Computed values

crystal & symmetry & functional & volume per atom [Å3/atom] \\
\hline
TiOF & P4_2/m, No. 84 & DFT-r2SCAN & 11 \\